DFT results

| crystal | functional | remark | segregation energy from the same defect in bulk Al3Sc (negative if bound) [eV] |
|---|---|---|---|
| diffusion of the Al self-interstitial along the Σ11 (113)[1-10] symmetric tilt grain boundary in L12 Al3Sc | r2SCAN | not checked against measurements | -1.59 |